Computed values

HSE06 hybrid DFT predicts that the (100) surface of Ge3LaOs (space group I4mm, no. 107) (13.2-Å-thick slab) has a theoretical band gap of 0.0 eV.
HSE06 hybrid DFT gives the (001) surface of Au3PdSn6 (space group P2_1/c, no. 14) (4.8-Å-thick slab) a density of states within about 0.2 eV of the Fermi level of 0.324 states/eV per atom.
DFT-LDA gives a neutral vacancy on the Ga sublattice (site 6 of 6) in AlAs4Ga6Sb3 (space group Cm, no. 8) (supercell of 42 atoms) a theoretical gap between filled and empty levels of 0.000 eV.
r2SCAN+rVV10 gives Tl on the In site in Al4GaIn2P7 (space group Imm2, no. 44) (1/4 substitution) a substitution energy of 1.1 eV.